1. dissociative electron capture by ZrF(OH)3 in the gas phase giving ZrF(OH)2 + OH⁻: B2GP-PLYP-D3(BJ)//ωB97X-D3(BJ) (remark: not checked against measurements) thermochemical threshold energy at 0 K 3.72 eV